crystal & space group & measured & functional & calculated band gap [eV] \\
\hline
Li2ZrN2 & P-3m1 & - & HSE06 & 2.8 \\
A15 V3Ge & Pm-3n & band gap = 0 eV (A15, a metal, no gap) & r2SCAN & 0.0 \\
BaMn3O4 & P6_3mc & - & r2SCAN+U & 1.4 \\
TiTaB4 & P6/mmm & - & r2SCAN & 0.0 \\
Fe2(SO4)2F3 & P-1 & - & r2SCAN+U & 1.5 \\
AcICl3 & P-1 & - & HSE06 & 2.8 \\
AgLuTe2 & P3m1 & - & HSE06 & 1.9 \\
delta-AlO(OH) & Pmn2_1 & - & HSE06+D3 & 8.2 \\
KCa(OH)3 & R3c & - & HSE06 & 5.3 \\
NaB3C & Pnma & - & HSE06 & 1.8 \\
CsCoCl3 & P6_3/mmc & - & HSE06 & 4.3 \\
EuHf(BO3)2 & R-3 & - & r2SCAN & 1.2 \\